Computed values

With r2SCAN+U, we obtain for cubic Ba₂O₆PuSc (Fm3̄m) an electrons per atom (filled shells, Pu 5f) of 4.7, a band centre from the valence band top (filled shells, Pu 5f) of -1.70 eV, an electrons per atom (filled shells, O 2p) of 4.9 and a band centre from the valence band top (filled shells, O 2p) of -2.17 eV. Calculations on Y3HfAl8 (R3m) with r2SCAN meta-GGA yield an electrons per atom (filled shells, Y 4d) of 2.3, a band centre from the Fermi level (filled shells, Y 4d) of -1.90 eV, an electrons per atom (filled shells, Hf 5d) of 3.0, a band centre from the Fermi level (filled shells, Hf 5d) of -1.64 eV, an electrons per atom (filled shells, Al 3p) of 2.3 and a band centre from the Fermi level (filled shells, Al 3p) of -3.26 eV. With r2SCAN+U, we obtain for tetragonal Cr₄F₁₂W (I4/mmm) an electrons per atom (filled shells, Cr 3d) of 4.3, a band centre from the valence band top (filled shells, Cr 3d) of -2.00 eV, an electrons per atom (filled shells, W 5d) of 3.3, a band centre from the valence band top (filled shells, W 5d) of -6.05 eV, an electrons per atom (filled shells, F 2p) of 5.6 and a band centre from the valence band top (filled shells, F 2p) of -6.70 eV. With r2SCAN+rVV10, we obtain for monoclinic O₂Sb₂Sr₂Te₃ (C2/m) an electrons per atom (filled shells, Te 5s) of 1.8, a band centre from the valence band top (filled shells, Te 5s) of -11.34 eV, an electrons per atom (filled shells, Te 5p) of 4.7 and a band centre from the valence band top (filled shells, Te 5p) of -2.69 eV. Calculations on SrPdP (Pmc21) with r2SCAN meta-GGA yield an electrons per atom (filled shells, Pd 4d) of 9.4, a band centre from the valence band top (filled shells, Pd 4d) of -3.48 eV, an electrons per atom (filled shells, P 3p) of 4.3 and a band centre from the valence band top (filled shells, P 3p) of -2.93 eV. Calculations on CuSO4·H2O (P-1) with r2SCAN+U yield an electrons per atom (filled shells, Cu 3d) of 9.2, a band centre from the valence band top (filled shells, Cu 3d) of -3.13 eV, an electrons per atom (filled shells, H 1s) of 0.4, a band centre from the valence band top (filled shells, H 1s) of -7.50 eV, an electrons per atom (filled shells, S 3p) of 1.2 and a band centre from the valence band top (filled shells, S 3p) of -6.26 eV. Calculations on tetragonal Cu₂La₂O₁₁Ra₂Ti₂ (P4/mmm) with r2SCAN+U yield an electrons per atom (filled shells, Ti 3d) of 1.9, a band centre from the valence band top (filled shells, Ti 3d) of -3.35 eV, an electrons per atom (filled shells, O 2p) of 5.0 and a band centre from the valence band top (filled shells, O 2p) of -2.26 eV. With r2SCAN meta-GGA, we obtain for V3Rh3Ir2 (Immm) an electrons per atom (filled shells, V 3d) of 3.8, a band centre from the Fermi level (filled shells, V 3d) of -2.17 eV, an electrons per atom (filled shells, Rh 4d) of 8.2, a band centre from the Fermi level (filled shells, Rh 4d) of -3.07 eV, an electrons per atom (filled shells, Ir 5d) of 7.9 and a band centre from the Fermi level (filled shells, Ir 5d) of -3.63 eV. With r2SCAN meta-GGA, we obtain for Mn3Rh5B2 (P4/mbm) an electrons per atom (filled shells, Mn 3d) of 5.4, a band centre from the Fermi level (filled shells, Mn 3d) of -2.87 eV, an electrons per atom (filled shells, Rh 4d) of 8.3, a band centre from the Fermi level (filled shells, Rh 4d) of -2.88 eV, an electrons per atom (filled shells, B 2p) of 2.4 and a band centre from the Fermi level (filled shells, B 2p) of -4.75 eV. Calculations on rhombohedral Cd₃Cs₂F₁₂Y (R3̄m) with r2SCAN meta-GGA yield an electrons per atom (filled shells, F 2p) of 5.7 and a band centre from the Fermi level (filled shells, F 2p) of -1.75 eV. Calculations on tetragonal B₂EuN₂Rh₂Y (P4mm) with r2SCAN meta-GGA yield an electrons per atom (filled shells, Eu 5d) of 1.4, a band centre from the Fermi level (filled shells, Eu 5d) of -3.73 eV, an electrons per atom (filled shells, Eu 4f) of 6.6, a band centre from the Fermi level (filled shells, Eu 4f) of -0.41 eV, an electrons per atom (filled shells, Y 4d) of 1.5 and a band centre from the Fermi level (filled shells, Y 4d) of -3.53 eV. Calculations on triclinic C₂₃H₃₂O₆ (P1) with r2SCAN+rVV10 yield an electrons per atom (filled shells, C 2p) of 2.8, a band centre from the valence band top (filled shells, C 2p) of -4.33 eV, an electrons per atom (filled shells, H 1s) of 0.7, a band centre from the valence band top (filled shells, H 1s) of -4.81 eV, an electrons per atom (filled shells, O 2p) of 4.7 and a band centre from the valence band top (filled shells, O 2p) of -3.43 eV.